Simulation summary

PBE+D3(BJ) gives a 2D slab of Sb₂Te₃ (Pnma) (1 layer thick) an average nearest-neighbour interatomic distance of 2.920 Å, an out-of-plane distance between the outermost atoms of 6.596 Å, a length of lattice vector a of 4.236 Å and a lattice constant b of 10.34 Å.
MS2 predicts that V substituting for Hf in a sheet of HfSTe (under +2% of biaxial strain in its plane, 25% V) (remark: doubtful: the moment doesn't fit the electron count, so bands are partly filled on this k-mesh) has a M_tot per cell of 1.625 μ_B and a highest spin magnetic moment among all atomic sites of 1.703 μ_B.